* Mg<sub>4</sub>GeSe<sub>5</sub> (I4/m, tetragonal), +1% biaxial strain in the (001) plane: MACE-MPA-0 (machine-learned potential) energy relative to the unstrained cell 1.763 meV/atom, mean in-plane stress, positive in tension 1.286 GPa